With GGA-PBEsol, we obtain for S substituting for O (site 7 of 8) in monoclinic Ti4La3CaO12 (Pm, no. 6) (substituted fraction x = 1/24) a density of states within about 0.4 eV of the Fermi level of 0.385 states/eV per atom.
Calculations on a neutral Mo monovacancy (next to 11 Al and 1 Ti) in monoclinic Al8Mo2Ti (Cm, no. 8) (33-atom supercell) with MGGAC yield a density of states within about 0.4 eV of the Fermi level of 0.365 states/eV per atom.
Calculations on a neutral Hf-on-W antisite defect (site 2 of 2) in orthorhombic ordered Hf0.5Ti0.5WO4 (Cmm2, no. 35) (24-atom supercell) with r²SCAN yield a density of states within about 0.4 eV of the Fermi level of 0.324 states/eV per atom.
With GGA-PBEsol, we obtain for Ca3Al4Sn2 (P31m) a density of states within about 0.4 eV of the Fermi level of 0.342 states/eV per atom.
With r2SCAN+SOC, we obtain for a neutral Sr monovacancy in tetragonal Al4AgPt3Sr2 (P-4m2, no. 115) (30-atom supercell) a density of states within about 0.4 eV of the Fermi level of 0.465 states/eV per atom.
With GGA-PBEsol, we obtain for Zr2Ta4Mo2SiGe3 (C2) a density of states within about 0.4 eV of the Fermi level of 0.700 states/eV per atom and an energy of mixing from ZrTa2MoSi2 and ZrTa2MoGe2 in the Fmm2 structure of 0.984 meV/atom.
Calculations on a neutral Sn-on-Ag antisite defect (next to 4 Ag, 4 Au and 4 Sn) in monoclinic Sn2Ag4Au3 (C2/m, no. 12) (36-atom supercell) with GGA-PBEsol yield a density of states within about 0.4 eV of the Fermi level of 0.306 states/eV per atom.
Calculations on a neutral Ir vacancy (next to 10 Ir and 2 Nb) in NbIr7 (Fm-3m) (32-atom cell) with r²SCAN yield a density of states within about 0.4 eV of the Fermi level of 0.759 states/eV per atom.
With rev-vdW-DF2, we obtain for monoclinic Ti5NaSe8 (C2/m, no. 12) a density of states within about 0.4 eV of the Fermi level of 0.721 states/eV per atom.
Calculations on a neutral In vacancy in Pt6AgIn (P4/mmm) (32-atom cell) with r2SCAN+SOC yield a density of states within about 0.4 eV of the Fermi level of 0.819 states/eV per atom.
With DFT-LDA, we obtain for cubic HfYBa2O6 (Fm-3m, no. 225) (remark: doubtful: a missing or small moment may come from starting with too little spin, or none) a density of states within about 0.4 eV of the Fermi level of 0.781 states/eV per atom.
With HSE, we obtain for monoclinic Ni5PtPdCo2 (Cm, no. 8) (remark: doubtful: the cell isn't fully relaxed) a density of states within about 0.4 eV of the Fermi level of 0.308 states/eV per atom, a spin polarisation near the Fermi level of -29.09 %, a largest spin moment on one atom of 2.426 μB and an energy of mixing from Co2Pt2Ni5 and Co2Pd2Ni5 in the C2/m structure of 13.13 meV/atom.
Calculations on Mg substituting for Al in Ti3AlC (Pm-3m) (1 in 8) with DFT-LDA yield a density of states within about 0.4 eV of the Fermi level of 0.668 states/eV per atom.
With GGA-PBEsol, we obtain for a neutral Au interstitial in LaAu4Ga3 (P4/mmm) (32-atom cell) a density of states within about 0.4 eV of the Fermi level of 0.405 states/eV per atom.
With HSE, we obtain for orthorhombic ZrSc3 (Pmmn, no. 59) a density of states within about 0.4 eV of the Fermi level of 1.151 states/eV per atom.
Calculations on Sb substituting for Ge in tetragonal Ni4La2GeP3 (P-4m2, no. 115) (substituted fraction x = 1/4) with r²SCAN yield a density of states within about 0.4 eV of the Fermi level of 0.520 states/eV per atom.
Calculations on a neutral In-on-Pt antisite (site 1 of 3) in Pt5In2 (Cccm) (28-atom cell) with HSE yield a density of states within about 0.4 eV of the Fermi level of 0.323 states/eV per atom.
Calculations on ZrMo3S8 (P-6m2) with HSE06+D3(BJ) yield a density of states within about 0.4 eV of the Fermi level of 0.106 states/eV per atom.
Calculations on Al substituting for In in hexagonal In3Pd2Sc3 (P-62m, no. 189) (substituted fraction x = 1/9) with HSE yield a density of states within about 0.4 eV of the Fermi level of 0.466 states/eV per atom.
Calculations on a neutral Sc-on-Ge antisite defect in hexagonal InSc4GeC2 (P-6m2, no. 187) (32-atom supercell) with r²SCAN yield a density of states within about 0.4 eV of the Fermi level of 0.470 states/eV per atom.
With BEEF-vdW, we obtain for As substituting for S (4-fold site) in orthorhombic Co2BaS3 (Cmcm, no. 63) (substituted fraction x = 1/12) (remark: doubtful: the result may owe much to the strain of another method's geometry) a density of states within about 0.4 eV of the Fermi level of 0.714 states/eV per atom, a spin polarisation near the Fermi level of 4.63 %, a net spin moment of the cell of 8.391 μB and a largest spin moment on one atom of 0.909 μB.
With r2SCAN+D3(BJ), we obtain for a neutral Nb-on-Mo antisite in Nb2MoSe6 (P-1) (36-atom cell) a density of states within about 0.4 eV of the Fermi level of 0.336 states/eV per atom.
With r²SCAN, we obtain for tetragonal Ru2MnMo2Ta (I4/mmm, no. 139) a density of states within about 0.4 eV of the Fermi level of 0.934 states/eV per atom.
With HSE, we obtain for Ga substituting for Ge (9-fold site) in Ta10Ge5Si (I422) (5% Ga) a density of states within about 0.4 eV of the Fermi level of 0.297 states/eV per atom.